unsupported ultrathin film of alpha-phase Al2O3 (corundum, R-3c) consisting of 7 cation layers parallel to (0001), indices on the 4.8×4.8×13.0 Å cell, (2×2) cell, no passivation, 2 Mg_Al and 1 V_O per 78 Å² supercell, dopants in the top cation layer; r2SCAN+rVV10 (remark: not checked against measurements); average change in bond vectors upon doping, cation layer 7 counted from the surface near the dopants: 0.00 angstrom